Computed values

r2SCAN+U run on CaCu2O4 (I41/a) finished: ΔE_f = -1.48 eV/atom
r2SCAN run on EuHfS3 (Pnma) finished: ΔE_f = -2.09 eV/atom
r2SCAN run on Ru5Al8 (I4/mmm, No. 139) finished: ΔE_f = -0.77 eV/atom
r2SCAN run on Hf5CO8 (P-3m1) finished: ΔE_f = -3.29 eV/atom
r2SCAN+U run on MnO2 (I4/m, No. 87) finished: ΔE_f = -1.83 eV/atom; vs measured: MnO2 (phase not stated): formation enthalpy -124.5 kcal/mol (298 K, crystalline)
r2SCAN run on Ti2TaO6 (P42/mnm, No. 136) finished: ΔE_f = -3.22 eV/atom
r2SCAN+rVV10 run on Cs3CuWS5 (Pnma, No. 62) finished: ΔE_f = -1.05 eV/atom
r2SCANh run on YBiSn2O7 (Imma) finished: ΔE_f = -2.22 eV/atom
r2SCAN run on Sr16PaRuTa6O24N8 (P1, No. 1) finished: ΔE_f = -2.66 eV/atom
r2SCAN+rVV10 run on RhPt2SnBi2 (P-3m1, No. 164) finished: ΔE_f = -0.33 eV/atom
r2SCAN+rVV10 run on InHf2GeTe2 (P63/mmc) finished: ΔE_f = -0.66 eV/atom
r2SCAN run on Ra2Zr6N9 (P-31m, No. 162) finished: ΔE_f = -1.62 eV/atom
r2SCAN run on Na3LiWO5 (P-1, No. 2) finished: ΔE_f = -2.23 eV/atom
r2SCAN run on NbRh5P (P4/mmm, No. 123) finished: ΔE_f = -0.69 eV/atom
r2SCAN+U run on RbBaBiF6 (P3) finished: ΔE_f = -3.26 eV/atom
LDA run on rock-salt ZrC (Fm-3m) finished: ΔE_f = -0.93 eV/atom; vs measured: formation enthalpy -207.1 kJ/mol (298 K)